Simulation summary

1. TeO2 glass, reaction Te-O + HF → Te-F + H-O of one molecule with one Te-O bond, before the reactant molecule is introduced, at a 1.99 Å bond chosen as representative, target Te bound to 4 O, leaving-group O shared by 2 Te with a bridging angle of 126°: r2SCAN+rVV10 (remark: a learned potential made the glass) Bader charge on Te at the site of attack 2.36 e, AIM charge on the departing oxygen atom -1.16 e